At the rev-vdW-DF2 level, the transition state for diffusion of P into the Ni/Si-terminated NiSi(111) surface (axes b < a < c, 1.3 P atoms/nm², between its most stable site up to 2.15 Å deep and that 2.15 to 4.3 Å deep) (remark: the saddle leads to a state with a displaced host atom) shows a r(P–nearest Si) of 2.24 angstrom and a partial charge on P from Bader analysis of -1.03 e.